Calculated properties

ordered W₀.₅Mo₄.₅Ge₂Si (P1, triclinic), neutral W-on-Mo antisite (site 2 of 8), 32-atom host supercell
functional: r2SCAN
average outward displacement of the defect's nearest neighbors: 0.000 angstrom
maximum change in position of a host atom: 0.015 angstrom

Sc₅GaTe₄ (I4/m, tetragonal), neutral Sc monovacancy (next to 1 Ga and 5 Te), 30-atom host supercell
functional: r2SCAN
average outward displacement of the defect's nearest neighbors: -0.013 angstrom
maximum change in position of a host atom: 0.065 angstrom

CrN₂ (chromium dinitride) (P-6m2, hexagonal), neutral Cr monovacancy, 36-atom host supercell
functional: r2SCAN
average outward displacement of the defect's nearest neighbors: 0.108 angstrom
maximum change in position of a host atom: 0.113 angstrom

ordered ZnIn₁.₅Al₀.₅O₄ (R-3m, rhombohedral), neutral Al-on-Zn antisite, 28-atom host supercell
functional: r2SCAN
average outward displacement of the defect's nearest neighbors: -0.155 angstrom
maximum change in position of a host atom: 0.159 angstrom

HfSn₃S₆Se₂ (P3m1, trigonal), neutral S-on-Sn antisite (site 3 of 3), 36-atom host supercell
functional: r2SCAN+D3(BJ)
average outward displacement of the defect's nearest neighbors: -0.092 angstrom
maximum change in position of a host atom: 0.098 angstrom

Mg₆AlO₈ (Fm-3m, cubic), neutral O monovacancy (5-fold site), 60-atom host supercell
functional: r2SCAN
average outward displacement of the defect's nearest neighbors: 0.189 angstrom
maximum change in position of a host atom: 0.221 angstrom

Nb₈Pd (I4/mmm, tetragonal), neutral Nb monovacancy (8-fold site), 27-atom host supercell
functional: r2SCAN
average outward displacement of the defect's nearest neighbors: -0.054 angstrom
maximum change in position of a host atom: 0.106 angstrom

ordered Rb₀.₅Na₀.₅MgP (P4mm, tetragonal), neutral P monovacancy (site 1 of 2), 24-atom host supercell
functional: r2SCAN
average outward displacement of the defect's nearest neighbors: -0.035 angstrom
maximum change in position of a host atom: 0.216 angstrom

Zr2Ti3CrN6 (C2/m), neutral Cr-on-Zr antisite, 24-atom cell
functional: PBEsol
average outward displacement of the defect's nearest neighbors: -0.080 angstrom
maximum change in position of a host atom: 0.118 angstrom

AlSi2O6 (C222), neutral Al vacancy, 36-atom cell
functional: r2SCAN
average outward displacement of the defect's nearest neighbors: -0.119 angstrom
maximum change in position of a host atom: 0.147 angstrom

MnGaAl (P4₂/mmc, tetragonal), neutral Ga monovacancy, 24-atom host supercell
functional: r2SCAN
average outward displacement of the defect's nearest neighbors: -0.001 angstrom
maximum change in position of a host atom: 0.089 angstrom

Ti5Ru4Al (P4/mmm), neutral Ti-on-Al antisite, 40-atom cell
functional: r2SCAN
average outward displacement of the defect's nearest neighbors: -0.006 angstrom
maximum change in position of a host atom: 0.033 angstrom

Hf3BSe3 (P21/m), neutral B vacancy, 28-atom cell
functional: r2SCAN
average outward displacement of the defect's nearest neighbors: 0.139 angstrom
maximum change in position of a host atom: 0.390 angstrom

LaCuPdSb₂ (P4/nmm, tetragonal), neutral Sb monovacancy (4-fold site), 40-atom host supercell
functional: r2SCAN
average outward displacement of the defect's nearest neighbors: 0.040 angstrom
maximum change in position of a host atom: 0.190 angstrom

ordered MoSSe₀.₅Te₀.₅ (P3m1, trigonal), neutral Se-on-Mo antisite (next to 3 S and 3 Te), 24-atom host supercell
functional: r2SCAN+D3(BJ)
average outward displacement of the defect's nearest neighbors: 0.149 angstrom
maximum change in position of a host atom: 0.205 angstrom

FrKCl₂ (R-3m, rhombohedral), neutral Cl monovacancy, 28-atom host supercell
functional: r2SCAN
average outward displacement of the defect's nearest neighbors: 0.052 angstrom
maximum change in position of a host atom: 0.086 angstrom